Computed values

At the r2SCAN level, Ca3Sc8In3S16 (space group R-3m) shows a density ρ of 3.28 g/cm^3, a ΔE vs. competing phases of 43 meV per atom, an energy of cohesion of 5.06 eV/atom and a DOS(E$_F$) of 0.21 per eV per atom. At the r2SCAN+rVV10 level, CaAs$_2$O$_6$ (space group P-31m, no. 162) shows a shear modulus G of 75 GPa and a Young modulus of 190 GPa. At the r2SCAN level, a (11-22) slab of VMnSi$_4$ (space group P6$_4$22, no. 181) (non-spin-polarized) shows a WF of 4.43 eV. At the r2SCAN level, WNi$_{13}$Pd$_2$Al$_4$ (space group P4/m, no. 83) shows a density ρ of 9.10 g/cm^3, a ΔE vs. competing phases of 15 meV per atom, an energy of cohesion of 4.93 eV/atom and a DOS(E$_F$) of 0.55 per eV per atom. At the r2SCAN level, RbAlTe$_2$ (space group I4/mcm, no. 140) shows a formation energy per atom of -0.97 eV/atom. According to r2SCAN+rVV10, TlSi$_6$ (space group P-3m1, no. 164) has a density ρ of 4.09 g/cm^3, a ΔE vs. competing phases of 88 meV per atom, an energy of cohesion of 4.38 eV/atom and a DOS(E$_F$) of 0.20 per eV per atom. According to r2SCAN, a neutral Ag vacancy in TlAgMgHgS4 (space group I-4) (Ag-rich) has a defect formation energy of 1.37 eV. According to HSE06, KBa$_2$BiI$_2$ (space group P4/mmm, no. 123) has a calculated energy band gap of 0.63 eV. At the r2SCAN level, Rb$_2$Ba$_{22}$Si$_8$O$_{39}$ (space group P4/m, no. 83) shows a formation energy per atom of -3.07 eV/atom. According to r2SCAN+rVV10, HfLu3K3RbO7N (space group #26) has a formation energy per atom of -2.83 eV/atom. According to r2SCAN+rVV10, a (100) slab of rock-salt ThS has a WF of 2.18 eV. When ThS (Fm-3m) is measured, the work function is 3.4 eV (Richardson constant 100 A/cm2K2). At the r2SCAN+D4 level, LiB$_{24}$N$_{24}$ (space group P2/m, no. 10) shows a shear modulus G of 98 GPa and a Young modulus of 239 GPa.